Calculated properties

| Crystal | Space group | System | Method | Mo nearest-neighbour distance at the dislocation core [angstrom] | Löwdin Q(Mo), core site [e] | Lowest-energy site to core center distance [angstrom] | Excess Voronoi cell volume at its preferred segregation site in the solute-free core [%] |
|---|---|---|---|---|---|---|---|
| cubic Pt | #225 | molybdenum replacing platinum at the 60-degree (1/2)⟨110⟩ dislocation, dislocation with b = 1/2⟨110⟩ lying along ⟨110⟩ in the (111) slip plane, defect–image distance 8.3 Å along the line | DFT (PBEsol) | 2.66 | 0.25 | 4.8 | 2.7 |